formula; symmetry; system; method; remark; result
zinc-blende AlAs; No. 216; gallium hopping between interstitial positions, path: the lowest for long-range travel, charge +1; r²SCAN; not checked against measurements; "E_mig 1.36 eV; activation volume for migration (positive when the barrier increases with pressure) 8.5 Å³; rate of change of the diffusion barrier with equibiaxial tensile strain in the (001) plane, lowest value over orientations -50 meV/%; strain derivative of the migration barrier for biaxial strain in the (001) plane (tensile positive), maximum over orientations -26 meV/%; (∂E_m/∂ε)_min over orientations, uniaxial stress along [110], tension positive -91 meV/%; max. dE_m/dε over orientations (uniaxial stress ∥ [110], tensile ε > 0) 42 meV/%"
interstitial H near the interface of pseudomorphic Ge on Si(001); -; 4.1 Å into the Si from interface 1, bonded to 2 Si at charge +1, bonded to 1 Si at charge -1, Fermi level at the VBM of Ge, against H2 molecules; r²SCAN; "one site in one model; its depth differs with its charge; not checked against measurements"; defect formation energy in charge state +1 1.95 eV
N/Ru(10-10) with 6.5 N atoms nm⁻² adsorbed on the originally clean surface; -; 0.92 nm² surface cell; r2SCAN+rVV10; r2SCAN+rVV10's magnetism here may be an artefact; "mean net atomic charge (Bader) of added N with 3 Ru neighbors -0.86 e; d(N-Ru), mean for added N bonded to 3 Ru 1.927 Å"
In-Ga-Zn oxide (amorphous, 2:2:1 metal atomic ratio); -; hydroxyl's O at interstitial H (charge +1); r2SCAN with a full core hole; "such values missed their lab check; a learned potential made the glass; some sites include a lasting rearrangement of the glass"; "E_centroid (O K-edge XAS, 528–548 eV, 1 eV broadening, calibrated to expt. ZnO peak, avg. of the 3 sites bonded to 2 In + 1 Ga) 539.33 eV; E_centroid (O K-edge XAS, 528–548 eV, 1 eV broadening, calibrated to expt. ZnO peak, avg. of the 4 sites bonded to 2 In + 1 Zn) 539.35 eV; O K-edge XAS centroid (528–548 eV, 1 eV broadening, calibrated to the measured ZnO peak, averaged over the 4 O sites bonded to 3 In) 539.30 eV; E_centroid (O K-edge XAS, 528–548 eV, 1 eV broadening, calibrated to expt. ZnO peak, avg. of the 5 sites bonded to 1 In + 1 Ga) 539.74 eV; 4-site mean of the normalised first moment M_1/M_0 of the O K-edge XAS for absorbers bonded to 1 In, 1 Ga and 1 Zn (528–548 eV integration window, 1 eV broadening, calibrated against the measured ZnO peak) 539.35 eV; E_centroid (O K-edge XAS, 528–548 eV, 1 eV broadening, calibrated to expt. ZnO peak, avg. of the 3 sites bonded to 1 In + 1 Zn) 539.16 eV"
t-Hf0.5Zr0.5O2 (101) slab in vacuum (P42/nmc, 6 cation layers); -; indexed on a 3.6 × 3.6 × 5.2 Å cell, Hf and Zr in alternate planes, 1×2 cell, bare, doped with 1 Si for Hf per 90 Å² cell, dopants in the outermost cation layer at the face with the lower vacuum level before doping; r2SCAN on r2SCAN+rVV10 geometries; not checked against measurements; "solution energy with α-cristobalite consumed and monoclinic HfO2 released 0.486 eV per Si; vacuum-level shift on doping at the face where the level was initially higher minus that at the face where it was initially lower -0.33 eV"
decomposition of surface-bound CH3OH to surface-bound CH2OH and H on Ir(111) with 7.8 coadsorbed CO per nm²; -; surface cell area 1.03 nm²; rev-vdW-DF2; "not checked against measurements; the layer rearranges into a higher form than its reference, and a lower one may exist"; reaction energy with each species adsorbed separately 0.01 eV
bare RuO2(110); -; ordered monolayer of the alcohol C8H18O (R-OH → RO* + H*, R = octyl, H* on a surface anion); BEEF-vdW on rev-vdW-DF2 geometries; "not checked against measurements; r2SCAN+rVV10's magnetism here may be an artefact; a small difference, which magnifies errors; at one density or more, without spin, though the layer may be magnetic"; grafting energy per additional molecule between grafting densities of 2.55 and 3.40 nm⁻² (negative = favourable) -1.5 eV
the aqueous cleavage of the Ge-H bond of Ge(GeH3)(SiH3)2-H (a cluster model of SiGe) by F⁻; -; 3 further explicit waters, etchant at 1 mol/L, direct path with no adduct; LC-ωPBE-D3(BJ)/SMD//B3LYP-D4; "this method missed its lab check; the change with temperature is unreliable; ωB97M-V's barriers for Ge and SiGe are far above those from measured etch rates"; log₁₀(k_TST/s⁻¹) per bond (80 °C, [etchant] = 1 M) -16.6